When the reaction Hacac* → acac* + H* on Mo(321) (Hacac: acetylacetone (enol), acac: acetylacetonate) is calculated with harmonic transition-state theory on optB88-vdW//rev-vdW-DF2 (remark: the same calculation in rev-vdW-DF2 missed its lab check on barriers), the log10 of the forward rate constant in s⁻¹ (200 °C) is 8.9, the log10 of the forward rate constant in s⁻¹ (300 °C) is 9.6, the log10 of the forward rate constant in s⁻¹ (400 °C) is 10.1, the log10 of the backward rate constant in s⁻¹ (300 °C, per site at unit coverages) is -1.9 and the log10 of the reaction probability per collision from the gas (300 °C) is 0.0. When the etch step NF3(g) → F (on 1 Si) + NF2 (on 1 Si) (NF3 breaking its N-F bond) on bare NiSi(010) surface, indexed in Pnma with b as the shortest axis (A = 1.13 nm² per surface cell) is calculated with RPBE//r²SCAN+rVV10 (remark: not checked against measurements; the surface is metastable, as it has a lower form), the adsorption energy before reaction (negative if bound) is 0.28 eV and the reaction energy (from the separated reactants to the product) is -3.62 eV. We ran B2GP-PLYP-D3(BJ)//ωB97X-D3(BJ) on the gas-phase dissociative electron attachment e⁻ + CF3CH2OCF2CHF2 → CF3CH2OCF2⁻ + CHF2 (parent molecule: 1,1,2,2-tetrafluoroethyl 2,2,2-trifluoroethyl ether) (remark: not checked against measurements) and found that its thermochemical threshold energy at 0 K is 2.21 eV. We ran r²SCAN+rVV10 on trilayer MoS2–WS2–WS2 stacked AbA–CaC–AcA from the bottom up (stacking sequence read from the bottom up, capital letters denote anions, lattice-matched by strain) (remark: not checked against measurements) and found that its lattice constant is 3.173 Å, its biaxial strain of the MoS2 layer is 0.05 %, its biaxial strain of the WS2 layer is -0.02 %, its interlayer binding energy (per interface) is 22.19 meV/Å², its electrostatic potential step (vacuum above minus below) is 87.1 mV and its out-of-plane 2D polarization (positive upward) is 0.771 pC/m. We ran r²SCAN+rVV10 on zinc blende Al0.83Sc0.17N with Gd on 12.5% of the cation sites (stress-free, one quasi-random Al34Sc8Gd6N48 cell) and found that its volume per cation site is 23.76 Å³. When Si-Ge bond breaking by NH3(aq) in SiGe modeled as a SiH2(GeH3)-GeH3 cluster (3 additional explicit water molecules, 1 M etchant, direct pathway without adduct formation) is calculated with ωB97M-V/SMD//B3LYP-D4 (remark: this method missed its lab check), the Gibbs energy of the reactant complex relative to the separated reactants (25 °C) is 27.6 kJ/mol, the Gibbs energy of the intermediate relative to the separated reactants (with the bond broken and a new group on the center, 25 °C) is 110.0 kJ/mol, the Gibbs energy of the second transition state relative to the separated reactants (H transfer, 25 °C) is 124.9 kJ/mol and the Gibbs energy of the product complex relative to the separated reactants (25 °C) is -10.1 kJ/mol. When a vacancy of O next to a vacancy of O in wurtzite BeO (P63mc) (charge 0, atom: Be with 2 O at 1.65 Å, 1.6 Å from the defect) is calculated with r²SCAN ΔSCF (remark: such values missed their lab check, which had only other elements), the core-level Be 1s binding-energy shift (relative to the perfect crystal) is -1.09 eV, the initial-state part of the Be 1s shift (relative to the perfect crystal) is 0.27 eV and the final-state (screening) part of the Be 1s shift (relative to the perfect crystal) is -1.36 eV. We ran DFT (r2SCAN) on a Zn atom (bonded to 4 O; 2.51 Å from the defect) at an O vacancy (charge +2; the missing O was bonded to 1 In and 3 Zn; nearest metals Zn at 2.2 Å, In at 2.3 Å, Zn at 2.5 Å, Zn at 2.5 Å and Zn at 3.4 Å) in amorphous indium gallium zinc oxide with an atomic ratio of In:Ga:Zn = 3:1:2 (remark: such values missed their lab check; a learned potential made the glass) and found that its quadrupole coupling C_Q of ⁶⁷Zn is 35.4 MHz and its field-gradient asymmetry η is 0.44.